Calculated properties

1. reaction WOCl4(g) + Si2H6(g) → WO(SiH3)Cl3(g) + SiH3Cl(g): ωB97X-D3(BJ) reaction entropy change ΔS at 298 K and a pressure of 1 bar 12.4 J/(mol K), ZPE contribution to the enthalpy of reaction 3.7 kJ/mol
2. bimolecular gas-phase exchange SiHCl3 + SiH2I2 → SiHCl2I + SiH2ClI: ωB97X-D3(BJ) reaction entropy change ΔS at 298 K and a pressure of 1 bar 16.5 J/(mol K), ZPE contribution to the enthalpy of reaction 0.0 kJ/mol
3. reaction of SiH2Cl2 with N2H4 to form SiHCl2NHNH2 and H2 in the gas phase: ωB97X-D3(BJ) reaction entropy change ΔS at 298 K and a pressure of 1 bar -33.9 J/(mol K), ZPE contribution to the enthalpy of reaction -19.8 kJ/mol
4. gas-phase abstraction SiH(N(CH3)2)3 + H → Si(N(CH3)2)3 + H2: ωB97X-D3(BJ) reaction entropy change ΔS at 298 K and a pressure of 1 bar 45.5 J/(mol K), ZPE contribution to the enthalpy of reaction 0.9 kJ/mol
5. gas-phase ligand exchange Ni(CH2CHCH2)Cp + Al(CH3)3 → Ni(CH2CHCH2)(CH3) + Al(CH3)2Cp: ωB97X-D3(BJ) reaction entropy change ΔS at 298 K and a pressure of 1 bar 25.2 J/(mol K), ZPE contribution to the enthalpy of reaction -0.9 kJ/mol
6. reaction IrH(CO)4(g) + Si2H6(g) → Ir(SiH3)(CO)4(g) + SiH4(g): ωB97X-D3(BJ) reaction entropy change ΔS at 298 K and a pressure of 1 bar -15.1 J/(mol K), ZPE contribution to the enthalpy of reaction -0.9 kJ/mol
7. gas-phase abstraction Ir(acac)(CO)2 + OH → Ir(CH3C(O)CHC(CH2)O)(CO)2 + H2O, acac: acetylacetonate: ωB97X-D3(BJ) reaction entropy change ΔS at 298 K and a pressure of 1 bar 7.4 J/(mol K), ZPE contribution to the enthalpy of reaction -1.2 kJ/mol
8. gas-phase reaction H2O + Si(NH2)(OSiH3)3 → NH3 + Si(OH)(OSiH3)3, second reactant: a molecular model of an amino group on oxide; surface modeled: silicon oxynitride: ωB97X-D3(BJ) reaction entropy change ΔS at 298 K and a pressure of 1 bar 2.7 J/(mol K), ZPE contribution to the enthalpy of reaction 2.7 kJ/mol
9. gas-phase reaction SiCl(CH3)3 + cyclo[OSiH2OSiH2OSiH2OSiH2] → Si(CH3)3(OSiH2OSiH2OSiH2OSiH2Cl), second reactant: a molecular model of a siloxane ring of four Si; surface modeled: silica: ωB97X-D3(BJ) reaction entropy change ΔS at 298 K and a pressure of 1 bar -157.7 J/(mol K), ZPE contribution to the enthalpy of reaction 2.8 kJ/mol
10. the gas-phase ligand exchange In(CH3)3 + Si2H6 → InH(CH3)2 + CH3SiH2SiH3: ωB97X-D3(BJ) reaction entropy change ΔS at 298 K and a pressure of 1 bar 2.8 J/(mol K), ZPE contribution to the enthalpy of reaction 0.6 kJ/mol
11. gas-phase ligand exchange Pt(CH3)3Cp + AlH3 → PtH(CH3)2Cp + AlH2(CH3): ωB97X-D3(BJ) reaction entropy change ΔS at 298 K and a pressure of 1 bar 21.7 J/(mol K), ZPE contribution to the enthalpy of reaction 3.0 kJ/mol
12. the gas-phase protolysis MoOCl4 + CH3CH(CH3)OH → MoO(CH3CH(CH3)O)Cl3 + HCl: ωB97X-D3(BJ) reaction entropy change ΔS at 298 K and a pressure of 1 bar -27.1 J/(mol K), ZPE contribution to the enthalpy of reaction -9.6 kJ/mol